{"formula": "ordered Ga0.25In0.75N", "sg": "P-43m, No. 215", "xc": "hybrid DFT (HSE06)", "theoretical electronic band gap [eV]": 0.81}
{"formula": "NbVC2 (niobium vanadium carbide)", "sg": "P4/mmm, No. 123", "xc": "DFT (r2SCAN)", "theoretical electronic band gap [eV]": 0.00}